Calculated properties

D03 Fe3Ga (Fm-3m), +2.25% shear strain between [001] and [110] by LDA → magnetization M 1.48 Bohr magnetons per atom
IrAlCu6 (P4/mmm) by PET-MAD-S 1.6 (machine-learned potential) → formation energy -0.05 eV/atom
orthorhombic CuSn4 (Ccce), +1% uniaxial strain along [010] by r2SCAN → average volume per atom 24.1 Å^3/atom
monoclinic Mo2S2SeTe (Cm) by LDA (remark: doubtful: it includes the strain energy of another functional's geometry) → formation energy -0.76 eV/atom
Nb6Mn4AgPd (I4/mmm) by BLYP (remark: doubtful: it includes the strain energy of another functional's geometry) → mixing enthalpy with respect to P4/mmm Nb3Mn2Pd and P4/mmm Nb3Mn2Ag 4.744 meV atom⁻¹
La2NiGa (P4/mmm) by HSE06 → bulk modulus B 59 GPa
monoclinic Sr4Pt (P2/m) by PET-OMat-S (machine-learned potential) → formation energy -0.43 eV/atom
Si2GeSn (Fmm2), at 2 GPa by r2SCAN (remark: doubtful: the gap is so narrow that the bands may be crossed or inverted) → calculated energy gap 0.07 eV